Calculated properties

[GGA-PBEsol] Mo₂WTi₃B₄ (Amm2), neutral Mo-on-Ti antisite defect (10-fold site), supercell of 30 atoms: density of electronic states g(E) within roughly 0.4 eV on either side of the Fermi level = 0.331 states/eV per atom
[BEEF-vdW] WV₁₅ (Cmmm), vanadium-site Ti (site 4 of 7), with 6.67% titanium: density of electronic states g(E) within roughly 0.4 eV on either side of the Fermi level = 1.685 states/eV per atom
[GGA-PBEsol] SnPd₂Ca (P6₃/mmc), neutral missing Ca atom, supercell of 32 atoms: density of electronic states g(E) within roughly 0.4 eV on either side of the Fermi level = 0.495 states/eV per atom
[HSE] Al₂GaHf (I4/mmm), Al-site Zn, 1 out of 18: density of electronic states g(E) within roughly 0.4 eV on either side of the Fermi level = 0.261 states/eV per atom
[HSE] Nb2TiC3 (C2/m): density of electronic states g(E) within roughly 0.4 eV on either side of the Fermi level = 0.268 states/eV per atom
[HSE] SnInAg (F-43m), In-site Ga, 1 out of 8 (remark: doubtful): density of electronic states g(E) within roughly 0.4 eV on either side of the Fermi level = 0.279 states/eV per atom
[GGA-PBEsol] FeCoScGe₂ (I-4m2), Fe-site Zn, 1 out of 5: density of electronic states g(E) within roughly 0.4 eV on either side of the Fermi level = 0.777 states/eV per atom
[r2SCAN+rVV10] Zr8C4O (P-4m2), neutral Zr interstitial, 26-atom cell: density of electronic states g(E) within roughly 0.4 eV on either side of the Fermi level = 0.525 states/eV per atom